According to DFT-r2SCAN, a-Se-Ge-As (28 at.% Ge and 25 at.% As, balance Se) (remark: a learned potential made the glass) has an εs of 12.1.
At the DFT-HSE06 level, amorphous Si38Al32Mg30 oxide (remark: a learned potential made the glass) shows a computed band gap Eg including band-tail states of 5.34 eV.
At the DFT-r2SCAN level, a-Se-As-Ga (40 at.% As and 8 at.% Ga, balance Se) (remark: a learned potential made the glass) shows an εs of 11.7.
According to r2SCAN with HSE06's shift, a-Sb-Se (42 at.% Se, balance Sb) (remark: a learned potential made the glass) has an index of refraction (n) for 1550 nm light of 4.739.
At the DFT-r2SCAN level, amorphous Hf68Ba32 oxynitride with 46% N (remark: a learned potential made the glass) shows an εs of 19.4.
According to DFT-r2SCAN, amorphous La84Zr16 oxide (remark: a learned potential made the glass) has an εs of 27.5.
At the DFT-r2SCAN level, a-B-Al-Si-O (cation ratio B:Al:Si = 62:33:5) (remark: a learned potential made the glass) shows an εs of 4.75.
At the r2SCAN+rVV10 level, a-Si-B-O (cation ratio Si:B = 53:47) (remark: a learned potential made the glass) shows a mass per unit volume of 2.016 g/cm³, a modulus of elasticity of 36.3 GPa, an average cation coordination number of 3.52, a mean nearest-neighbour bond distance of 1.518 Å and an energy of formation of -2.78 eV/atom.